First-principles data

orthorhombic P2SiZn (space group #33), +0.75% uniaxial strain along [100]
functional: r²SCANh
calculated minimum direct band gap: 2.411 eV
median optical transition energy: 5.423 eV
expt.: unstrained P2SiZn (I-42d): smallest direct gap 2.96 eV (300 K, electroreflectance)